First-principles data

CaIrAl4Si2 (P4/mmm)
functional: HISS+SOC
computed Eg: 0.00 eV

Ba2CaGeTe4 (P2/m)
functional: r²SCAN
direction-averaged hole mass mh (harmonic mean): 0.500 m₀

HfPbSi2O8 (I-4m2)
functional: HSE
cell volume per atom: 11.1 Å³ per atom

MnCoRuSn (Pmmm)
functional: r²SCAN
compression modulus: 162 GPa

La2In3Ge (Pmm2)
functional: r2SCAN+SOC
cell volume per atom: 27.9 Å³ per atom

SiTe2 (P21/c)
functional: LDA
cell volume per atom: 31.5 Å³ per atom

Ti6Al2C (P-62m)
functional: GGA-PBEsol
cell volume per atom: 14.7 Å³ per atom

Sr2Cr2OSe2F2 (I4/mmm), at 12 GPa
functional: r²SCAN
cell volume per atom: 15.4 Å³ per atom